DFT results

## Al16Ge6O32(BO4)(AsO4) in #6, no spin
r2SCAN results
volume: 11.1 Å^3/atom

## LiLuCl4 in #13
r2SCAN results
shear modulus of elasticity: 11 GPa
elastic modulus: 28 GPa

## ZrNbGa in #194
r²SCAN+rVV10 results
volume: 18.2 Å^3/atom

## UMoO6 in #14
r²SCAN+rVV10 results
shear modulus of elasticity: 23 GPa
elastic modulus: 54 GPa

## (110)-oriented inverse Heusler Fe2CoSi surface in #216
r2SCAN results
DFT-r2SCAN H2O adsorption energy: -0.54 eV
DFT-r2SCAN NH3 adsorption energy: -0.87 eV
H2O adsorption energy minus NH3 adsorption energy with the r2SCAN meta-GGA functional: 0.328 eV

## CaNi8Co3(PO4)8 in #1
r²SCAN+U results
remark: the magnetic order is undecided
net magnetic moment μ: 0.13 μB/atom

## Sr2Bi2S5 in #62
r2SCAN results
crystallographic density D_x: 5.17 g/cm^3
formation energy with respect to competing phases: 51 meV/atom
E_coh: 3.84 eV per atom

## (110)-oriented KPtGe2 surface in #63
r2SCAN results
work function φ: 2.59 eV